Within GGA-PBEsol, the (010) TiMo3 surface (Cmmm) (11.2 Å film) is found to have a work function φ of 4.62 eV.